Compound, Symmetry, Method, Result
CaLa4Si3O13, P63, hybrid DFT (HSE06), calculated least direct gap 6.49 eV
Zn8In8SbP7S8 (100), P1, DFT (r2SCAN), surface energy 0.6 J/m2